Cs2RbTlO3 (space group C2/m)
functional: r2SCAN+rVV10
electron density-of-states effective mass: 0.49 m_e
effective density of states in the conduction band at room temperature: 8.7e+18 per cm³
splitting between the lowest and second-lowest conduction bands: 1.40 eV
effective mass of a hole (m*h): 4.7 m_e
hole DOS effective mass: 10 m_e
effective DOS Nv (T = 300 K): 8.1e+20 per cm³

NaCuUTe3 (space group Cmcm)
functional: r2SCAN+rVV10
hole effective mass along the c axis: 0.82 m_e
mh* (∥ a): 27 m_e

C11H12ClF3N2O2RuS (space group P-1)
functional: r2SCAN+rVV10
⟨q_Bader⟩(N): -1.43 e
⟨q_Bader⟩(H): 0.09 e
⟨q_Bader⟩(Ru): 1.11 e
⟨q_Bader⟩(C): 0.24 e
⟨q_Bader⟩(O): -1.38 e
⟨q_Bader⟩(S): 3.34 e

Fe2HfIn (space group Pmma)
functional: r²SCAN
total DOS at the Fermi energy calculated with SOC: 0.53 per eV per atom

Cs2NiBr5 (space group I4mm)
functional: r2SCAN+U+rVV10
Ni–Br nearest-neighbor distance: 2.41 Å
Cs–Br nearest-neighbor distance: 3.68 Å

Li3Mn2TiSe6 (space group C2/m)
functional: r²SCAN
electric field gradient (EFG) Vzz at manganese nuclei: -0.04 ×10²¹ V/m²
asymmetry parameter of the electric field gradient at Mn: 0.79
absolute value of the nuclear quadrupole coupling constant of manganese: 0.343 MHz
Mn NQR frequency ν_NQR (highest line): 0.094 MHz
electric field gradient (EFG) Vzz at titanium nuclei: -0.40 ×10²¹ V/m²
asymmetry parameter of the electric field gradient at Ti: 0.72

Ag3AlTe4 (space group I-42m)
functional: r2SCAN+rVV10
⟨ε2^inter⟩ (800–2500 nm): 14

Mn2WGa (space group Fm-3m)
functional: r²SCAN
magnetic moment on the manganese atom: 3.26 μ_B
magnetic moment on the tungsten atom: -0.92 μ_B
magnetic moment on the gallium atom: -0.04 μ_B

Zr(H2PO4)(PO4)·2H2O (space group P2_1)
functional: HSE06
theoretical bandgap energy: 6.5 eV

Bi2SnS4 (space group C2/m)
functional: HSE06
theoretical smallest direct band-gap energy Eg,dir: 1.00 eV
theoretical band gap with SOC: 0.32 eV
theoretical minimum direct band gap with spin-orbit coupling: 0.54 eV
experiment: Bi2SnS4 (hexagonal): band gap 0.54 eV

NaYbMo2O8 (space group I-4)
functional: r²SCAN
V/N: 12 Å³/atom

NpSeF (space group P-6m2)
functional: r²SCAN
Np–F nearest-neighbor distance: 2.40 Å
Np–Se nearest-neighbor distance: 3.15 Å